First-principles data

Task: estimate the DD-PBE0 on HSE06 geometries result for a pair made of Ti at the Hf position and Zr at the Hf position in m-HfO₂ (charge +1, spin 1/2, about C1 symmetry, nucleus: Hf with 7 O at 2.03 to 2.27 Å, 2.27 Å from the atom with the most spin) (remark: hardly checked against measurements for such a metal; the isotropic part lacks core polarization).
Answer: A_iso(¹⁷⁷Hf) -12.3 MHz and dipolar ¹⁷⁷Hf hyperfine coupling constant T (A∥ = a_iso + 2T) -0.58 MHz

Q: What does r2SCAN on HSE06 geometries give for a pair made of N at the O position and Y at the Zr position in HfZrO₄ [Pc, #7] (polar orthorhombic phase, Hf and Zr in alternate (001) planes, charge +1, spin 1/2, on the O site with 2 Hf and 1 Zr at a mean 2.11 Å, about C1 symmetry, nucleus: Hf with 6 O at 2.07 to 2.29 Å and 1 N at 2.23 Å, 2.23 Å from the atom with the most spin) (remark: the isotropic part lacks core polarization)?
A: The A_iso(¹⁷⁷Hf) is 4.54 MHz and the dipolar ¹⁷⁷Hf hyperfine coupling constant T (A∥ = a_iso + 2T) is 4.04 MHz.